First-principles data

InAs0.9375P0.0625/In0.125Ga0.875As interface, coherently strained to (001)-oriented InP; HSE06+SOC; CBO (second layer relative to the first layer) 0.252 eV; VBO (first layer relative to the second layer) -0.024 eV; theoretical energy gap of the first layer 0.388 eV; theoretical energy gap of the second layer 0.616 eV
HfSiO4(101)/Ni(111) junction; r²SCAN+rVV10 (remark: an idealized interface; this method failed its lab check); relaxed-ion inverse interface capacitance 0.3 m²/F; interface contribution to EOT (relaxed ions) 0.1 Å